Simulation summary

crystal  symmetry  method  remark  energy relative to the Cm phase [meV per atom]
cubic K₂TaNbO₆  Fm3̄m, #225  BEEF-vdW  -  11.86
CrB-type CuZr  -  r2SCAN  doubtful: it includes the strain energy of another functional's geometry  6.89
monoclinic digallium tetrabromide (GaBr₂)  C2/m, #12  r2SCAN  doubtful: it includes the strain energy of another functional's geometry  -45.96
tetragonal Zn₂SSe  P4̄m2, #115  r2SCAN+D3(BJ)  doubtful: it includes the strain energy of another functional's geometry  -4.28